According to r2SCAN, Sb on Zr's site in HfZrO4 (Cmmm) has a nearest-neighbour distance d$_{NN}$ of Sb (neighbour: O), charge +1 of 2.00 Å and a Sb displacement from the ideal lattice site, charge state +1 of 0.00 Å.